According to DFT-r2SCAN, an O atom (bonded to 3 In and 1 Ga; 3.99 Å from the defect) at interstitial H (charge +1; as a hydroxyl; nearest metals Ga at 2.2 Å, In at 2.6 Å, In at 2.6 Å, In at 2.7 Å and In at 2.7 Å) in a-InGaO (In:Ga = 3:1) (remark: such values missed their lab check; a learned potential made the glass) has a C_Q (e²qQ/h) of ¹⁷O of 2.61 MHz and an electric field gradient asymmetry parameter of 0.48.
At the HSE06 on r²SCAN geometries level, an O atom (bonded to 4 Zn at 1.88 to 2.06 Å) in a-GaZnO (Ga:Zn = 1:2) (non-defective cell, melt-quench realization 5) (remark: such values missed their lab check; a learned potential made the glass; the sign means little, as η is near 1) shows a C_Q (e²qQ/h) of ¹⁷O of 0.99 MHz.
According to DFT-r2SCAN, an O atom (bonded to 3 Ga; 3.17 Å from the defect) at interstitial H (charge +1; as a hydroxyl; nearest metals Ga at 2.4 Å, Ga at 2.4 Å, Ga at 2.8 Å, Ga at 3.0 Å and Ga at 3.3 Å) in Ga2O3 with an amorphous structure (remark: such values missed their lab check; a learned potential made the glass) has a C_Q (e²qQ/h) of ¹⁷O of 4.34 MHz and an electric field gradient asymmetry parameter of 0.17.
According to LAK on r²SCAN geometries, an O atom (bonded to 1 Ga and 3 Zn; 3.42 Å from the defect) at an O vacancy (charge +2; the missing O was bonded to 1 Ga and 2 Zn; nearest metals Zn at 2.3 Å, Zn at 2.4 Å, Ga at 2.5 Å, Zn at 2.9 Å and Ga at 3.0 Å) in amorphous mixed oxide of indium, gallium and zinc in the atomic proportions 1:3:6 (remark: such values missed their lab check; a learned potential made the glass; the sign means little, as η is near 1) has a C_Q (e²qQ/h) of ¹⁷O of -2.85 MHz.
At the LAK on r²SCAN geometries level, an O atom (bonded to 1 In, 1 Ga and 1 Zn; 3.05 Å from the defect) at an O vacancy with one H 2.6 Å away (charge -1; as H on metal; the missing O was bonded to 1 In and 2 Ga; the metals nearest to the vacant site are Ga at 1.4 Å, In at 1.9 Å, Ga at 2.1 Å, Zn at 3.1 Å and Ga at 3.4 Å) in amorphous mixed oxide of indium, gallium and zinc in the atomic proportions 1:4:1 (remark: such values missed their lab check; a learned potential made the glass; metals trap two of the electrons, and in HSE06 such forms are almost never as stable as charge +1) shows a C_Q (e²qQ/h) of ¹⁷O of 4.79 MHz.
According to DFT-r2SCAN, an O atom (neighbours Ga at 1.81 Å (which has 4 O), Ga at 1.83 Å (5 O), Zn at 2.12 Å (5 O); 2.91 Å from the defect) at an O vacancy holding one H (charge +1; as H on metal; the missing O was bonded to 3 Ga; nearest metals Ga at 1.7 Å, Ga at 2.7 Å, Ga at 2.8 Å, Ga at 3.1 Å and Ga at 3.4 Å) in a-GaZnO (Ga:Zn = 5:1) (remark: such values missed their lab check; a learned potential made the glass) has a C_Q (e²qQ/h) of ¹⁷O of -5.12 MHz and an electric field gradient asymmetry parameter of 0.82.
According to DFT-r2SCAN, an O atom (bonded to 1 In and 2 Ga at 1.83 to 2.21 Å) in a-InGaO (In:Ga = 2:1) (non-defective cell, melt-quench realization 4) (remark: such values missed their lab check; a learned potential made the glass) has a C_Q (e²qQ/h) of ¹⁷O of 4.93 MHz and an electric field gradient asymmetry parameter of 0.71.
At the DFT-r2SCAN level, an O atom (bonded to 4 Zn; 3.46 Å from the defect) at an O vacancy (charge 0; the missing O was bonded to 2 In and 1 Zn; nearest metals In at 1.6 Å, Zn at 1.6 Å, In at 2.1 Å, Zn at 2.9 Å and Zn at 3.2 Å) in amorphous In-Zn oxide (In:Zn = 1:2) (remark: such values missed their lab check; a learned potential made the glass) shows a C_Q (e²qQ/h) of ¹⁷O of 2.02 MHz and an electric field gradient asymmetry parameter of 0.58.
According to DFT-r2SCAN, an O atom (bonded to 2 In and 2 Zn at 2.03 to 2.23 Å) in amorphous mixed oxide of indium, gallium and zinc in the atomic proportions 3:2:1 (non-defective cell, melt-quench realization 5) (remark: such values missed their lab check; a learned potential made the glass) has a C_Q (e²qQ/h) of ¹⁷O of -3.49 MHz and an electric field gradient asymmetry parameter of 0.39.
According to HSE06 on r²SCAN geometries, an O atom (bonded to 2 Ga and 2 Zn at 1.92 to 2.11 Å) in a-GaZnO (Ga:Zn = 1:1) (non-defective cell, melt-quench realization 6) (remark: such values missed their lab check; a learned potential made the glass) has a C_Q (e²qQ/h) of ¹⁷O of 2.01 MHz.
At the HSE06 on r²SCAN geometries level, an O atom (bonded to 1 In and 2 Ga; 1.81 Å from the defect) at an O vacancy holding two H (charge +2; as one H on metal and a hydroxyl; the missing O was bonded to 1 In and 2 Ga; nearest metals Ga at 1.8 Å, Ga at 1.9 Å, In at 2.3 Å, Ga at 3.1 Å and Ga at 3.3 Å) in a-InGaO (In:Ga = 1:5) (remark: such values missed their lab check; a learned potential made the glass) shows a C_Q (e²qQ/h) of ¹⁷O of -4.86 MHz.
According to HSE06 on r²SCAN geometries, an O atom (bonded to 1 Ga and 2 Zn at 1.88 to 1.95 Å) in a-GaZnO (Ga:Zn = 1:5) (non-defective cell, melt-quench realization 5) (remark: such values missed their lab check; a learned potential made the glass) has a C_Q (e²qQ/h) of ¹⁷O of 4.79 MHz.
According to HSE06 on r²SCAN geometries, an O atom (bonded to 1 In, 1 Ga and 1 Zn at 1.84 to 2.08 Å) in amorphous mixed oxide of indium, gallium and zinc in the atomic proportions 2:3:1 (non-defective cell, melt-quench realization 4) (remark: such values missed their lab check; a learned potential made the glass) has a C_Q (e²qQ/h) of ¹⁷O of 3.93 MHz.
At the HSE06 on r²SCAN geometries level, an O atom (bonded to 2 In and 3 Zn; 3.82 Å from the defect) at an O vacancy with one H 2.7 Å away (charge -1; as H on metal; the missing O was bonded to 4 Zn; the metals nearest to the vacant site are Zn at 1.6 Å, Zn at 1.7 Å, Zn at 1.7 Å, Zn at 2.8 Å and Zn at 3.1 Å) in amorphous In-Zn oxide (In:Zn = 1:5) (remark: such values missed their lab check; a learned potential made the glass; metals trap two of the electrons, and in HSE06 such forms are almost never as stable as charge +1) shows a C_Q (e²qQ/h) of ¹⁷O of -1.39 MHz.
At the HSE06 on r²SCAN geometries level, an O atom (bonded to 1 In and 2 Ga; 2.90 Å from the defect) at an O vacancy holding two H (charge 0; as one H on metal and a hydroxyl; the missing O was bonded to 3 In; nearest metals In at 2.0 Å, In at 2.2 Å, In at 2.3 Å, Zn at 3.0 Å and In at 3.2 Å) in amorphous InGaZnO4 (remark: such values missed their lab check; a learned potential made the glass; includes a lasting rearrangement of the glass) shows a C_Q (e²qQ/h) of ¹⁷O of 5.49 MHz.
At the HSE06 on r²SCAN geometries level, an O atom (bonded to 1 In and 2 Ga at 1.81 to 2.12 Å) in a-InGaO (In:Ga = 1:1) (non-defective cell, melt-quench realization 7) (remark: such values missed their lab check; a learned potential made the glass) shows a C_Q (e²qQ/h) of ¹⁷O of 5.60 MHz.
At the HSE06 on r²SCAN geometries level, an O atom (bonded to 4 In; 2.86 Å from the defect) at an O vacancy (charge +2; the missing O was bonded to 2 In and 1 Zn; nearest metals Zn at 1.9 Å, In at 1.9 Å, In at 2.3 Å, In at 3.1 Å and In at 3.2 Å) in amorphous In-Ga-Zn oxide (In:Ga:Zn = 4:1:1) (remark: such values missed their lab check; a learned potential made the glass) shows a C_Q (e²qQ/h) of ¹⁷O of 2.24 MHz.
At the HSE06 on r²SCAN geometries level, an O atom (bonded to 3 In and 1 Zn at 2.07 to 2.27 Å) in a-InZnO (In:Zn = 5:1) (non-defective cell, melt-quench realization 3) (remark: such values missed their lab check; a learned potential made the glass) shows a C_Q (e²qQ/h) of ¹⁷O of 2.74 MHz.
According to DFT-r2SCAN, an O atom (bonded to 2 In and 2 Zn at 2.05 to 2.15 Å) in a-InZnO (In:Zn = 2:1) (non-defective cell, melt-quench realization 4) (remark: such values missed their lab check; a learned potential made the glass) has a C_Q (e²qQ/h) of ¹⁷O of -1.80 MHz and an electric field gradient asymmetry parameter of 0.73.
According to LAK on r²SCAN geometries, an O atom (bonded to 4 Zn; 3.05 Å from the defect) at interstitial H (charge +1; as a hydroxyl; nearest metals Zn at 2.3 Å, Zn at 2.5 Å, In at 2.6 Å, In at 2.9 Å and Zn at 2.9 Å) in a-InZnO (In:Zn = 1:3) (remark: such values missed their lab check; a learned potential made the glass; includes a lasting rearrangement of the glass) has a C_Q (e²qQ/h) of ¹⁷O of 1.50 MHz.
At the DFT-r2SCAN level, an O atom (bonded to 2 In and 2 Zn at 1.90 to 2.31 Å) in a-InZnO (In:Zn = 1:1) (non-defective cell, melt-quench realization 5) (remark: such values missed their lab check; a learned potential made the glass) shows a C_Q (e²qQ/h) of ¹⁷O of 1.57 MHz and an electric field gradient asymmetry parameter of 0.25.
According to HSE06 on r²SCAN geometries, an O atom (bonded to 2 Ga and 1 Zn at 1.83 to 1.96 Å) in amorphous Ga-Zn oxide (Ga:Zn = 2:1) (defect-free, quenched sample 7) (remark: such values missed their lab check; a learned potential made the glass) has a C_Q (e²qQ/h) of ¹⁷O of 6.07 MHz.
At the LAK on r²SCAN geometries level, an O atom (bonded to 1 In, 1 Ga and 1 Zn; 3.12 Å from the defect) at an O vacancy (charge 0; the missing O was bonded to 1 In and 2 Ga; nearest metals Ga at 1.5 Å, Ga at 1.6 Å, In at 2.3 Å, Zn at 2.9 Å and Zn at 2.9 Å) in amorphous mixed oxide of indium, gallium and zinc in the atomic proportions 1:2:1 (remark: such values missed their lab check; a learned potential made the glass; the sign means little, as η is near 1) shows a C_Q (e²qQ/h) of ¹⁷O of -3.52 MHz.
At the DFT-r2SCAN level, an O atom (bonded to 1 Ga and 2 Zn; to 1 Ga and 3 Zn without the defect; 3.72 Å from the defect) at interstitial H (charge -1; as H on metal; nearest metals Ga at 1.6 Å, Zn at 2.3 Å, Zn at 2.4 Å, Ga at 2.7 Å and Zn at 3.1 Å) in amorphous In-Ga-Zn oxide (In:Ga:Zn = 1:3:2) (remark: such values missed their lab check; a learned potential made the glass; usually not the lowest form at this charge) shows a C_Q (e²qQ/h) of ¹⁷O of 3.89 MHz and an electric field gradient asymmetry parameter of 0.14.